Simulation summary

Calculations on NaPd2H2 (R-3m) with r2SCAN meta-GGA yield a density of H s states at the Fermi level of 0.047 per eV per atom of any kind.